At the rev-vdW-DF2 with spin-orbit coupling level, a 4-layer MoS₂ nanosheet with AbA–BcB–CbC–AcA interlayer registry (stacking written from the bottom layer up, anion sites capitalized) (remark: not checked against measurements) shows an energy of the valence band top at the Gamma point measured from the vacuum level above of -5.503 eV, a layer-projected weight of the valence band maximum (VBM) on layer 1 from the bottom of 9 %, a layer-projected weight of the valence band maximum (VBM) on layer 2 from the bottom of 41 %, a layer-projected weight of the valence band maximum (VBM) on layer 3 from the bottom of 41 %, a layer-projected weight of the valence band maximum (VBM) on layer 4 from the bottom of 9 % and a CBM at 0.53 of Γ→K vs. vacuum (top surface) of -4.524 eV.
At the r²SCAN+rVV10 level, a 5-layer stack of BN in Ab Bc Ca Ac Ba stacking (stacking written from the bottom layer up, anion sites capitalized) (remark: not checked against measurements) shows a valence band maximum at the K point with respect to the top-surface vacuum level of -5.969 eV, a layer-projected weight of the valence band maximum (VBM) on layer 1 from the bottom of 100 %, a layer-projected weight of the valence band maximum (VBM) on layer 2 from the bottom of 0.00 %, a layer-projected weight of the valence band maximum (VBM) on layer 3 from the bottom of 0.00 %, a layer-projected weight of the valence band maximum (VBM) on layer 4 from the bottom of 0.00 % and a layer-projected weight of the valence band maximum (VBM) on layer 5 from the bottom of 0.00 %.
According to rev-vdW-DF2, AbA/BcB/AbA/BaB/AbA-stacked 5-layer WS₂ (stacking written from the bottom layer up, anion sites capitalized) (remark: not checked against measurements) has a valence band edge referenced to the upper vacuum level of -5.343 eV and a CB edge position vs. top vacuum level of -4.287 eV.
According to optB86b-vdW, an antiparallel bilayer of GaSe in AbbA CbbC stacking (stacking written from the bottom layer up, anion sites capitalized) (remark: not checked against measurements) has a valence band edge referenced to the upper vacuum level of -5.626 eV and a CB edge position vs. top vacuum level of -4.185 eV.
At the rev-vdW-DF2 level, the AbA CaC AcA configuration of a MoS₂/WS₂/MoS₂ heterostack (bottom → top) (bottom-up stacking notation, uppercase anions, strained into a commensurate 1×1 cell) (remark: not checked against measurements) shows a valence band edge referenced to the upper vacuum level of -5.502 eV and a CB edge position vs. top vacuum level of -4.419 eV.
At the r²SCAN+rVV10 level, a 5-layer stack of WSe2 in AbA BcB CbC BcB CbC stacking (stacking written from the bottom layer up, anion sites capitalized) (remark: not checked against measurements) shows an energy of the valence band top at the Gamma point measured from the vacuum level above of -5.072 eV, a layer-projected weight of the valence band maximum (VBM) on layer 1 from the bottom of 4 %, a layer-projected weight of the valence band maximum (VBM) on layer 2 from the bottom of 24 %, a layer-projected weight of the valence band maximum (VBM) on layer 3 from the bottom of 39 %, a layer-projected weight of the valence band maximum (VBM) on layer 4 from the bottom of 27 % and a layer-projected weight of the valence band maximum (VBM) on layer 5 from the bottom of 6 %.
At the rev-vdW-DF2 with spin-orbit coupling level, bilayer SnSe₂ stacked AbC AcB with one layer rotated in plane by 180° (stacking written from the bottom layer up, anion sites capitalized) (remark: not checked against measurements) shows an energy of the valence band top at the Gamma point measured from the vacuum level above of -6.019 eV, a layer-projected weight of the valence band maximum (VBM) on layer 1 from the bottom of 66 %, a layer-projected weight of the valence band maximum (VBM) on layer 2 from the bottom of 34 %, an E_CBM at M w.r.t. the vacuum above the top surface of -5.520 eV, a layer 1 character of the conduction-band minimum (bottom layer = 1) of 33 % and a layer 2 character of the conduction-band minimum (bottom layer = 1) of 67 %.
According to rev-vdW-DF2 with spin-orbit coupling, an antiparallel bilayer of SnSe2 on HfSe2 in AbC AcB stacking (sites lettered from the bottom, anions in capitals, strained to a common lattice) (remark: not checked against measurements) has an energy of the valence band top at the Gamma point measured from the vacuum level above of -5.592 eV, a layer-projected weight of the valence band maximum (VBM) on layer 1 from the bottom of 98 %, a layer-projected weight of the valence band maximum (VBM) on layer 2 from the bottom of 2 %, an E_CBM at M w.r.t. the vacuum above the top surface of -5.386 eV, a layer 1 character of the conduction-band minimum (bottom layer = 1) of 3 % and a layer 2 character of the conduction-band minimum (bottom layer = 1) of 97 %.